Calculations on monoclinic ordered Ga0.25Al0.75As0.5Sb0.5 (space group Pm) with DFT-PBEsol yield a formation energy per atom of -0.24 eV per atom.